Computed values

Task: estimate the transition-state theory on r2SCAN+rVV10 result for H2 adsorbed on amorphous SiO2 with 4.1 OH per nm², carrying the product of Ru(chd)(CO)3 → Ru(chd)(CO)2* + CO (at a gas pressure of 10 Pa, in a 1.45 nm² simulation cell) (remark: not checked against measurements; one patch of a glass that a learned potential made; the precursor's own reaction is doubtful; the slab has a lower form).
Answer: lg θ$_{eq}$ for molecular adsorption at 250 °C, with no reactions considered -7.6